Computed values

formula	case	theory	remark	result
O vacancy near the interface of amorphous Al2O3 on single-layer MoS2	at a depth of 2.6 Å in amorphous Al2O3 from interface 2, 3-fold coordinated by Al	TASK	one site in one model; one charge is only metastable; the same calculation in HSE06 missed its lab check	transition level above valence band of monolayer MoS2 (+1/0) 2.12 eV
interstitial hydrogen near the interface between amorphous SiO2 and monolayer MoS2	ML MoS2, d = 0.4 Å from interface 2, coordinated by 1 O for q = +1 and by 1 S for q = -1	TASK	one site in one model; one charge is only metastable; the same calculation in HSE06 missed its lab check	transition level above valence band of monolayer MoS2 (+1/0) 1.85 eV; transition level above valence band of monolayer MoS2 (+1/-1) 1.80 eV
an O dangling bond (backed by two Hf) near the interface of amorphous HfO2 on monolayer MoS2	1.5 Å into the amorphous HfO2 from interface 2	HSE06+D3(BJ)	one site in one model; this method missed its lab check	transition level above valence band of monolayer MoS2 (+1/-1) 0.54 eV